Computed values

CuVS3 (space group Pnma) was studied in DFT (r2SCAN), where its field gradient Vzz (Cu) equals -4.07 ×10²¹ V/m², its field gradient's asymmetry (Cu) equals 0.74, its quadrupole coupling size (Cu) equals 21.6 MHz, its highest NQR line (Cu) equals 11.8 MHz, its field gradient Vzz (V) equals -4.57 ×10²¹ V/m² and its field gradient's asymmetry (V) equals 0.10.
lanthanum platinum gallium germanide (LaPt2GaGe) (space group P4/nmm, #129) was studied in DFT (r2SCAN), where its field gradient Vzz (La) equals 4.58 ×10²¹ V/m², its field gradient's asymmetry (La) equals 0.00, its quadrupole coupling size (La) equals 22.8 MHz, its highest NQR line (La) equals 4.89 MHz, its field gradient Vzz (Ga) equals -2.17 ×10²¹ V/m² and its field gradient's asymmetry (Ga) equals 0.00.
Within r2SCAN+rVV10, C12H10ClIN2 (space group P-1) is found to have a field gradient Vzz (I) of -3.11 ×10²¹ V/m², a field gradient's asymmetry (I) of 0.46, a quadrupole coupling size (I) of 51.8 MHz, a highest NQR line (I) of 15.0 MHz, a field gradient Vzz (Cl) of 34.5 ×10²¹ V/m² and a field gradient's asymmetry (Cl) of 0.12.
Within r2SCAN+U, calcium plutonium vanadium oxide (CaPuV2O8) (space group I-4m2, #119) is found to have a field gradient Vzz (Ca) of 1.84 ×10²¹ V/m², a field gradient's asymmetry (Ca) of 0.16, a quadrupole coupling size (Ca) of 1.81 MHz and a highest NQR line (Ca) of 0.388 MHz.
lithium barium manganese nitride (Li3BaMnN3) (space group R-3, #148) was studied in DFT (r2SCAN), where its field gradient Vzz (Li) equals 0.118 ×10²¹ V/m², its field gradient's asymmetry (Li) equals 0.64, its quadrupole coupling size (Li) equals 0.114 MHz, its highest NQR line (Li) equals 0.061 MHz, its field gradient Vzz (Ba) equals -13.2 ×10²¹ V/m² and its field gradient's asymmetry (Ba) equals 0.00.
Ba3Rh2In (space group P21/c) was studied in DFT (r2SCAN), where its field gradient Vzz (In) equals 18.8 ×10²¹ V/m², its field gradient's asymmetry (In) equals 0.23, its quadrupole coupling size (In) equals 351 MHz and its highest NQR line (In) equals 58.3 MHz.
Within DFT (r2SCAN), Nb4Hf2C3As3 (space group C2/c, #15) is found to have a field gradient Vzz (Hf) of -4.67 ×10²¹ V/m², a field gradient's asymmetry (Hf) of 0.15, a quadrupole coupling size (Hf) of 381 MHz and a highest NQR line (Hf) of 81.4 MHz.
Within DFT (r2SCAN), Zn2Ir5GeB2 (space group P4/mbm, #127) is found to have a field gradient Vzz (Zn) of 2.93 ×10²¹ V/m², a field gradient's asymmetry (Zn) of 0.52, a quadrupole coupling size (Zn) of 8.65 MHz, a highest NQR line (Zn) of 2.48 MHz, a field gradient Vzz (Ge) of 9.27 ×10²¹ V/m² and a field gradient's asymmetry (Ge) of 0.00.
La2HTe2F (space group P-6m2, #187) was studied in DFT (r2SCAN), where its field gradient Vzz (F) equals -5.50 ×10²¹ V/m² and its field gradient's asymmetry (F) equals 0.00.
ZnGa12Al7 (space group R-3) was studied in DFT (r2SCAN), where its field gradient Vzz (Zn) equals -2.58 ×10²¹ V/m², its field gradient's asymmetry (Zn) equals 0.00, its quadrupole coupling size (Zn) equals 7.62 MHz and its highest NQR line (Zn) equals 2.29 MHz.
Within DFT (r2SCAN), BeTlB3O6 (space group Pna2_1, #33) is found to have a field gradient Vzz (Tl) of 9.71 ×10²¹ V/m², a field gradient's asymmetry (Tl) of 0.61, a field gradient Vzz (Be) of -0.193 ×10²¹ V/m², a field gradient's asymmetry (Be) of 0.65, a quadrupole coupling size (Be) of 0.247 MHz and a highest NQR line (Be) of 0.132 MHz.
Within DFT (r2SCAN), thorium ruthenium phosphide (ThRu4P12) (space group Im-3, #204) is found to have a field gradient Vzz (Th) of 0.00 ×10²¹ V/m², a field gradient Vzz (Ru) of 3.38 ×10²¹ V/m², a field gradient's asymmetry (Ru) of 0.00, a quadrupole coupling size (Ru) of 37.6 MHz, a highest NQR line (Ru) of 11.3 MHz and a field gradient Vzz (P) of -6.68 ×10²¹ V/m².
Within DFT (r2SCAN), titanium vanadium telluride (Ti6VTe2) (space group P-62m, #189) is found to have a field gradient Vzz (V) of 3.98 ×10²¹ V/m², a field gradient's asymmetry (V) of 0.00, a quadrupole coupling size (V) of 5.01 MHz, a highest NQR line (V) of 1.07 MHz, a field gradient Vzz (Te) of -4.11 ×10²¹ V/m² and a field gradient's asymmetry (Te) of 0.00.
Within r2SCAN+rVV10, lithium uranium iodide (LiUI6) (space group P-31m, #162) is found to have a field gradient Vzz (Li) of 0.007 ×10²¹ V/m², a field gradient's asymmetry (Li) of 0.06, a quadrupole coupling size (Li) of 0.0072 MHz, a highest NQR line (Li) of 0.0036 MHz, a field gradient Vzz (I) of 14.3 ×10²¹ V/m² and a field gradient's asymmetry (I) of 0.81.
TlAsO2 (space group Cc) was studied in r2SCAN+rVV10, where its field gradient Vzz (Tl) equals 9.66 ×10²¹ V/m², its field gradient's asymmetry (Tl) equals 0.15, its field gradient Vzz (As) equals -29.9 ×10²¹ V/m², its field gradient's asymmetry (As) equals 0.37, its quadrupole coupling size (As) equals 225 MHz and its highest NQR line (As) equals 115 MHz.
Within DFT (r2SCAN), calcium lead sulfide (Ca5PbS6) (space group C2/m, #12) is found to have a field gradient Vzz (Pb) of 1.26 ×10²¹ V/m² and a field gradient's asymmetry (Pb) of 0.17.